Computed values

r2SCAN run on amorphous InGaZnO4 (cooled at 270 K/ps), O atom (bonded to 2 In and 1 Ga; to 3 In and 1 Ga without the defect; 3.46 Å from the defect) at interstitial H (charge +1; as a hydroxyl; nearest metals Zn at 2.6 Å, Zn at 2.6 Å, Zn at 2.7 Å, In at 2.9 Å and Ga at 3.1 Å) (remark: not checked against measurements; a learned potential made the glass; without the cell's charged background, about 0.2 eV higher per unit of positive charge; with the core hole its sign may differ) finished: initial-state contribution to the O 1s binding energy shift from the average over O atoms in the defect-free film = 0.41 eV, initial-state chemical shift of the O 1s XPS binding energy from the same atom's defect-free value = 0.03 eV
r2SCAN run on In-Ga-Zn oxide (amorphous, 4:2:3 metal atomic ratio), O atom (bonded to 2 In and 1 Zn; to 2 In and 2 Zn without the defect; 1.64 Å from the defect) at interstitial H (charge -1; as a hydroxyl; nearest metals In at 2.6 Å, In at 2.8 Å, Zn at 2.8 Å, In at 2.9 Å and Zn at 3.0 Å) (remark: not checked against measurements; a learned potential made the glass; it may ionize in a larger cell; metals trap two of the electrons, and in HSE06 such forms are almost never as stable as charge +1; without the cell's charged background, about 0.2 eV higher per unit of positive charge; with the core hole its sign may differ) finished: initial-state contribution to the O 1s binding energy shift from the average over O atoms in the defect-free film = -0.60 eV, initial-state chemical shift of the O 1s XPS binding energy from the same atom's defect-free value = -0.96 eV
r2SCAN run on a-InGaO (In:Ga = 3:1), O atom (bonded to 3 In and 1 Ga; 3.08 Å from the defect) at interstitial H (charge +1; as a hydroxyl; nearest metals In at 2.6 Å, In at 2.7 Å, In at 2.8 Å, In at 2.9 Å and In at 3.0 Å) (remark: not checked against measurements; a learned potential made the glass; includes a lasting rearrangement of the glass; without the cell's charged background, about 0.2 eV higher per unit of positive charge; with the core hole its sign may differ) finished: initial-state contribution to the O 1s binding energy shift from the average over O atoms in the defect-free film = 0.61 eV, initial-state chemical shift of the O 1s XPS binding energy from the same atom's defect-free value = 0.20 eV
r2SCAN run on In-Ga-Zn oxide (amorphous, 1:3:6 metal atomic ratio), O atom (bonded to 1 Ga and 3 Zn; 3.95 Å from the defect) at interstitial H (charge +1; as a hydroxyl; nearest metals Zn at 2.5 Å, Zn at 2.7 Å, In at 2.7 Å, Zn at 2.7 Å and Ga at 2.8 Å) (remark: not checked against measurements; a learned potential made the glass; includes a lasting rearrangement of the glass; without the cell's charged background, about 0.2 eV higher per unit of positive charge; with the core hole its sign may differ) finished: initial-state contribution to the O 1s binding energy shift from the average over O atoms in the defect-free film = -0.20 eV, initial-state chemical shift of the O 1s XPS binding energy from the same atom's defect-free value = -0.10 eV